{"compound": "a-SiO₂ with an OH site density of 4.1 sites/nm²", "system": "reaction [C11H19O2]* + RuO4 → [C11H19O2]O2RuO2* at a full inhibitor layer of 2,2,6,6-tetramethyl-3,5-heptanedione (enol) (bound by Hthd + OH* → C11H19O2* + H2O; 1.4 per nm²), less one molecule per cell,, 1.45 nm² surface unit cell, gas-phase pressure of 10 Pa", "method": "transition-state theory on r²SCAN+rVV10", "remark": "not checked against measurements; an unconfirmed saddle; one patch of a glass that a learned potential made; other bonds change too; the slab has a lower form; with estimated vibrations", "base-10 logarithm of the reverse rate coefficient in s⁻¹ at 250 °C": 0.1}
{"compound": "clean Mo(110) surface", "system": "reaction Si(nPr)(OMe)3 → SiC5H13O2* + CH2O* + H* (in which further bonds part too; Si(nPr)(OMe)3 = trimethoxy(propyl)silane), 1.12 nm² surface unit cell, gas-phase pressure of 10 Pa", "method": "transition-state theory on r²SCAN+rVV10", "remark": "this method missed its lab check on sticking probabilities; other bonds change too; with estimated vibrations", "base-10 logarithm of the reverse rate coefficient in s⁻¹ at 250 °C": -4.9}
{"compound": "a-Al₂O₃ with an OH site density of 7.2 sites/nm²", "system": "reaction PH3 → PH2* + H* (with the H going to the surface's O), 1.11 nm² surface unit cell, gas-phase pressure of 10 Pa", "method": "transition-state theory on ωB97M-V//r²SCAN+rVV10", "remark": "r2SCAN+rVV10 missed its lab check on sticking probabilities; one patch of a glass that a learned potential made; other bonds change too; the slab has a lower form", "base-10 logarithm of the reverse rate coefficient in s⁻¹ at 250 °C": 5.1}
{"compound": "Cu₂O(100) surface bearing 5.6 bridging OH groups per nm², representing the native oxide of copper", "system": "reaction [C4H9O3P]H* + Hf(NMe2)4 → [C4H9O3P]Hf(NMe2)3* + HNMe2 (Hf(NMe2)4 = tetrakis(dimethylamido)hafnium) at a full inhibitor layer of butylphosphonic acid (bound by BuPO3H2 + OH* → PC4H10O3* + H2O; 5.6 per nm²), less one molecule per cell,, 1.43 nm² surface unit cell, gas-phase pressure of 10 Pa", "method": "transition-state theory on rev-vdW-DF2//r²SCAN+rVV10", "remark": "not checked against measurements; a higher saddle may lie on the way; a surface atom is drawn up, over an unknown barrier; from a constrained structure, not a true saddle; includes a rearrangement of the surface; its electronic state is in doubt; other bonds change too; the reference layer relaxed to a lower form; the top may be a constrained point on the way into the layer; with estimated vibrations", "base-10 logarithm of the reverse rate coefficient in s⁻¹ at 250 °C": -7.7}
{"compound": "clean Ru(0001) surface", "system": "reaction Hf(NMe2)4 → C8H23HfN4* + H* (by C-H scission; Hf(NMe2)4 = tetrakis(dimethylamido)hafnium) at a full inhibitor layer of iodoethane (bound by EtI → C2H4* + I* + ½ H2; 2.5 per nm²), less one molecule per cell,, 1.57 nm² surface unit cell, gas-phase pressure of 10 Pa", "method": "transition-state theory on optB88-vdW//r²SCAN+rVV10", "remark": "not checked against measurements; no path to this product was searched; the inhibitors move aside, over an unknown barrier; with estimated vibrations", "base-10 logarithm of the reverse rate coefficient in s⁻¹ at 250 °C": 8.4}
{"compound": "clean Cu(111) surface", "system": "reaction HfCp(NMe2)3 → C11H22HfN3* + H* (by C-H scission; HfCp(NMe2)3 = (cyclopentadienyl)tris(dimethylamido)hafnium) at a full inhibitor layer of acetylacetone (enol) (bound by Hacac → C5H7O2* + ½ H2; 2.7 per nm²), 1.48 nm² surface unit cell, gas-phase pressure of 10 Pa", "method": "transition-state theory on r²SCAN+rVV10", "remark": "not checked against measurements; a product has no bond to the surface, and might desorb; the inhibitors move aside, over an unknown barrier; with estimated vibrations", "base-10 logarithm of the reverse rate coefficient in s⁻¹ at 250 °C": 10.1}
{"compound": "bare C54-TiSi2(001)", "system": "reaction MoCl5 → MoCl4* + Cl* at a full inhibitor layer of pyridine (bound by pyridine → C5H4N* + H*; 3.8 per nm²), less one molecule per cell,, 1.57 nm² cell, gas at 10 Pa", "method": "transition-state theory on optB88-vdW//r²SCAN+rVV10", "remark": "not checked against measurements; other bonds change too; the inhibitors move aside, over an unknown barrier; the slab has a lower form; with estimated vibrations", "base-10 logarithm of the reverse rate coefficient in s⁻¹ at 400 °C": 0.3}
{"compound": "clean (100)-oriented TiN surface", "system": "reaction RuO4 → RuO3* + O* at a full inhibitor layer of butanal (bound by butanal → C4H7O* + ½ H2; 5.6 per nm²), 1.78 nm² surface unit cell, gas-phase pressure of 10 Pa", "method": "transition-state theory on optB88-vdW//r²SCAN+rVV10", "remark": "not checked against measurements; a higher saddle may lie on the way; each molecule is taken to wait as the bound ion; from a constrained structure, not a true saddle; its electronic state is in doubt; other bonds change too; the inhibitors move aside, over an unknown barrier; the top may be a constrained point on the way into the layer; with estimated vibrations", "base-10 logarithm of the reverse rate coefficient in s⁻¹ at 250 °C": -46.8}
{"compound": "a-HfO₂ with an OH site density of 6.7 sites/nm²", "system": "reaction O-H* + Ru(tmm)(CO)3 → O-Ru(CO)3(tmm·H)* (Ru(tmm)(CO)3 = tricarbonyl(trimethylenemethane)ruthenium) at a full inhibitor layer of butylphosphonic acid (bound by BuPO3H2 + OH* → PC4H10O3* + H2O; 3.3 per nm²), less one molecule per cell,, 1.19 nm² surface unit cell, gas-phase pressure of 10 Pa", "method": "transition-state theory on optB88-vdW//r²SCAN+rVV10", "remark": "not checked against measurements; a product has no bond to the surface, and might desorb; from a constrained structure, not a true saddle; one patch of a glass that a learned potential made; the true top may be higher; with estimated vibrations", "base-10 logarithm of the reverse rate coefficient in s⁻¹ at 250 °C": 5.1}
{"compound": "wz-CoO(0001) with 5.7 bridging OH nm⁻², as a model of the native oxide on cobalt", "system": "reaction [C2H3O2]* + MoO2Cl2 → Cl* + [C2H3O2]MoO2Cl* at a full inhibitor layer of acetic acid (bound by AcOH + OH* → C2H3O2* + H2O; 5.7 per nm²), 1.40 nm² surface unit cell, gas-phase pressure of 10 Pa", "method": "transition-state theory on HSE06-D3(BJ)//r²SCAN+rVV10", "remark": "not checked against measurements; from a constrained structure, not a true saddle; in the adsorbed product the ligand only bridges to the surface; with estimated vibrations", "base-10 logarithm of the reverse rate coefficient in s⁻¹ at 400 °C": 9.8}
{"compound": "clean W(110) surface", "system": "reaction Zr(NMe2)4 → C8H23N4Zr* + H* (by C-H scission; Zr(NMe2)4 = tetrakis(dimethylamido)zirconium) at a full inhibitor layer of (dimethylamino)trimethylsilane (bound by SiMe3(NMe2) → SiC5H14N* + ½ H2; 2.0 per nm²), 1.48 nm² surface unit cell, gas-phase pressure of 10 Pa", "method": "transition-state theory on optB88-vdW//r²SCAN+rVV10", "remark": "not checked against measurements; a product has no bond to the surface, and might desorb; an unconfirmed saddle; the inhibitors move aside, over an unknown barrier; with estimated vibrations", "base-10 logarithm of the reverse rate coefficient in s⁻¹ at 250 °C": 12.2}
{"compound": "hydroxylated monoclinic ZrO₂ (1̄11) surface with a bridging OH density of 4.5 nm⁻²", "system": "reaction O-H* + MoO2Br2 → O-MoO2Br* + HBr, 1.33 nm² surface unit cell, gas-phase pressure of 10 Pa", "method": "transition-state theory on optB88-vdW//r²SCAN+rVV10", "remark": "r2SCAN+rVV10 missed its lab check on sticking probabilities; with estimated vibrations", "base-10 logarithm of the reverse rate coefficient in s⁻¹ at 250 °C": 10.0, "log10 of the probability of reaction per gas-surface collision at 250 °C": 0.0}
{"compound": "amorphous Si₃N₄ film surface with NH₂ and NH site densities of 4.3 and 4.3 nm⁻², respectively", "system": "reaction N-H* + Zr(NMe2)4 → N-Zr(NMe2)3* + HNMe2 (Zr(NMe2)4 = tetrakis(dimethylamido)zirconium), 1.16 nm² surface unit cell, gas-phase pressure of 10 Pa", "method": "transition-state theory on optB88-vdW//r²SCAN+rVV10", "remark": "r2SCAN+rVV10 missed its lab check on sticking probabilities; crowded by its periodic images; includes a surface proton's move; its edge-sharing tetrahedra may be unusually reactive; one patch of a glass that a learned potential made; the slab has a lower form", "base-10 logarithm of the reverse rate coefficient in s⁻¹ at 250 °C": 12.7}
{"compound": "a-WO₃ with 4.1 OH/nm² (W native oxide model)", "system": "reaction MoCl5 → MoCl4* + Cl* at a full inhibitor layer of (dimethylamino)trimethylsilane (bound by SiMe3(NMe2) + H* → SiC3H9* + C2H7N; 2.7 per nm²), 1.46 nm² surface unit cell, gas-phase pressure of 10 Pa", "method": "transition-state theory on optB88-vdW//r²SCAN+rVV10", "remark": "not checked against measurements; a higher saddle may lie on the way; a surface atom is drawn up, over an unknown barrier; an unconfirmed saddle; one patch of a glass that a learned potential made; with estimated vibrations", "base-10 logarithm of the reverse rate coefficient in s⁻¹ at 400 °C": 5.0}
{"compound": "clean Pt(111) surface", "system": "reaction MoO2Cl2 → MoO2Cl* + Cl* at a full inhibitor layer of bis(dimethylamino)dimethylsilane (bound by SiMe2(NMe2)2 → SiC6H17N2* + ½ H2; 1.2 per nm²), 1.67 nm² surface unit cell, gas-phase pressure of 10 Pa", "method": "transition-state theory on optB88-vdW//r²SCAN+rVV10", "remark": "not checked against measurements; from a constrained structure, not a true saddle; with estimated vibrations", "base-10 logarithm of the reverse rate coefficient in s⁻¹ at 400 °C": 11.6, "log10 of forward reaction events per site per second at 400 °C, disregarding the reverse reaction": 4.2}
{"compound": "AlN(0001), with NH2 on three in four of the top Al atoms and NH3 on the rest, carrying the product of N-H* + MoF6 → N-MoF5* + HF", "system": "reaction MoF5* + H2 → MoHF4* + HF, 1.00 nm² cell, gas at 10 Pa", "method": "transition-state theory on ωB97M-V//r²SCAN+rVV10", "remark": "not checked against measurements; a lower path may exist; the adsorbed by-product has given its proton to another atom; the polar slab has an unscreened field; the precursor's own reaction is doubtful; the reference surface relaxed to a lower form", "base-10 logarithm of the reverse rate coefficient in s⁻¹ at 250 °C": 6.8}